Calculated properties

Q: What does SCAN+rVV10 give for intermetallic CaZrTiPt$_2$ [#119]?
A: The formation energy from the elements is -1.0 eV atom⁻¹.

Q: What does LDA give for intermetallic TaAlPt$_3$ [#63]?
A: The formation energy from the elements is -0.8 eV atom⁻¹.